{"compound": "zinc-blende GeSi", "space_group": "F-43m", "system": "Pd on Si's site, ordered model, neutral", "method": "DFT (r2SCAN)", "remark": "rough, as its electronic state depends on the k-points", "Pd displacement from the ideal lattice site [Å]": 0.14}